First-principles data

When the V₃Sn(111) surface (Pm3̄n) (outermost layer half a plane of V, subsurface Sn) is calculated with r2SCAN, the change in distance of the outermost V atoms from the slab midplane on relaxation is -0.24 Å. We ran r2SCAN on the (001) surface of Y4Ni6Al23 (C2/m) (ending in Al over Al and Al) and found that its change in distance of the outermost Al atoms from the slab midplane on relaxation is 0.18 Å. We ran r2SCAN on the SrPdIn(001) surface (Pnma) (outermost layer In, subsurface Pd) and found that its change in distance of the outermost In atoms from the slab midplane on relaxation is -0.18 Å. When the Ba₂Ca₃Mg₂(001) surface (Cmmm) (outermost layer half a plane of CaMg₂, subsurface Ba₂Ca₂) is calculated with r2SCAN, the change in distance of the outermost Ca atoms from the slab midplane on relaxation is -0.02 Å and the change in distance of the outermost Mg atoms from the slab midplane on relaxation is 0.01 Å. We ran r2SCAN on the YB(100) surface (Pnma) (outermost layer Y, subsurface Y and 2 B) and found that its change in distance of the outermost Y atoms from the slab midplane on relaxation is -0.01 Å. When the SrNi₂Sb₂(101) surface (I4/mmm) (outermost layer half a plane of Sr, subsurface Ni) is calculated with r2SCAN, the change in distance of the outermost Sr atoms from the slab midplane on relaxation is -0.29 Å. When the (111) surface of Fe5O8 (C2/m) (ending in O over Fe2O2, O and Fe) is calculated with r2SCAN, the change in distance of the outermost O atoms from the slab midplane on relaxation is 0.04 Å. When the TiW(101̄) surface (P2₁/m) (outermost layer Ti₂W, subsurface TiW₂) is calculated with r2SCAN, the change in distance of the outermost W atoms from the slab midplane on relaxation is -0.25 Å.